Calculations on the gas-phase reaction between MoO2Br2 and SiH4 yielding the addition product MoO(SiH3)(OH)Br2 with PW6B95-D3(BJ)//ωB97X-D3(BJ) (remark: not checked against measurements) yield an activation enthalpy at 298 K (from separated reactants, singlet path) of 167.1 kJ/mol.